According to PET-OMAD-S (machine-learned potential), GaMgAs (C2) has a mean atomic volume of 22.4 Å^3/atom.

At the r²SCAN level, ordered AlP0.5Sb0.5 (Fdd2) shows a mean atomic volume of 24.6 Å^3/atom.

At the PET-OMAD-S (machine-learned potential) level, Lu4Na4Se5S3 (Cm) shows a mean atomic volume of 23.2 Å^3/atom.

At the SevenNet-l3i5 (machine-learned potential) level, Cs3TeO4F (P-43m) shows a mean atomic volume of 27.5 Å^3/atom.